formula & space group & system & method & result \\
\hline
InAl₃N₃As & Pm & - & DFT-LDA & formation energy -0.83 eV/atom \\
RhSn₂ & I4/mcm & +1% biaxial strain parallel to (001) & WC & density of states within about 0.2 eV of the Fermi level 0.409 states/eV per atom \\
SnI₂ & R3̄m & using the PbI₂ cell parameters & r²SCAN+rVV10 & mean distance to the nearest neighbour 3.207 Å; mean distance from the Sn site to its 6 nearest neighbours 3.207 Å \\
Al₂S₂Se & Imm2 & - & DFT (PBEsol) & formation energy -0.96 eV/atom \\